Simulation summary

Q: What does r²SCAN give for a neutral vacant rubidium site in RbNbAsO5Cl (P4/nmm) (36-atom supercell)?
A: The mean outward shift of the defect site's first shell of neighbours is 0.073 Å and the largest shift of a host atom is 0.133 Å.

Task: estimate the HSE result for a neutral V vacancy in SrAlVO5 (C2/c) (32-atom cell).
Answer: mean outward shift of the defect site's first shell of neighbours 0.577 Å and largest shift of a host atom 1.068 Å